{"compound": "bare ruthenium(0001)", "system": "reaction Ru(dmbd)(CO)3 → Ru(dmbd)(CO)2* + CO* (Ru(dmbd)(CO)3 = tricarbonyl(2,3-dimethylbutadiene)ruthenium) at a full inhibitor layer of butanal (bound by butanal → C4H7O* + ½ H2; 3.8 per nm²), cell footprint 1.57 nm²", "method": "rev-vdW-DF2//r2SCAN+rVV10", "remark": "not checked against measurements; the inhibitors move aside, over an unknown barrier", "reaction energy before product desorption, relative to the separated reactants [eV]": -0.61}